Computed values

compound & system & functional & remark & result \\
\hline
amorphous In-Zn-O with In:Zn = 1:1 & In atom (bonded to 5 O at 2.04 to 2.33 Å), melt-quench model no. 2, without defects & r²SCAN with semicore states & such values missed their lab check, which had only other elements; a learned potential made the glass; the sign means little, as η is near 1 & quadrupole coupling C_Q of ¹¹⁵In 310 MHz \\
bare Ru(0001) versus amorphous HfO2 with 6.7 OH per nm² & initial uptake of (ethylcyclopentadienyl)(pyrrolyl)ruthenium with no inhibitor, precursor at 10 Pa & transition-state theory on rev-vdW-DF2//r²SCAN+rVV10 (no better than guessing on published processes) & this method missed its lab check on sticking probabilities; first steps on ideal surfaces, not a film's selectivity; one patch of a glass that a learned potential made; the limits are for a further step that takes 1 s or no time; this approach missed its lab check on selectivity; uptake on HfO2 may be too high; uptake on Ru(0001) may be too high & lower limit of log10 of the uptake rate on Ru(0001) over that on HfO2 (150 °C) 0.0; upper limit of log10 of the uptake rate on Ru(0001) over that on HfO2 (150 °C) 8.2 \\
short-circuited NbN(110)/Hf$_{0.5}$Zr$_{0.5}$O$_{2}$(001)/NbN(110) capacitor with a ferroelectric Pca2_1 film & 8 cation planes thick, ordered alloy, rock-salt NbN strained to fit the film, abrupt single-domain model, polarization counted from cubic fluorite, planes counted from the interface that the polarization points away from & r²SCAN+rVV10 & not checked against measurements & mean cation Bader charge in cation plane 7 2.65 e; mean cation Bader charge in cation plane 8 2.48 e \\
pristine tungsten (110) surface & one impact of a neutral 15 eV Ar atom, normally incident, aimed 0.87 Å from a top-layer W atom and 0.84 Å from one 2.1 Å deep, substrate temperature 0 K, depths relative to the highest substrate atom, negative above it & r²SCAN molecular dynamics & one trajectory, not a mean & kinetic energy of the slab (at 47.9 fs) 4.27 eV; kinetic energy of the slab (at 59.5 fs) 3.90 eV; kinetic energy of the slab (at 80 fs) 2.14 eV; kinetic energy of the slab (at 89.8 fs) 2.26 eV; kinetic energy of the slab (at 99.5 fs) 2.29 eV; kinetic energy of the slab (at 118.8 fs) 1.65 eV \\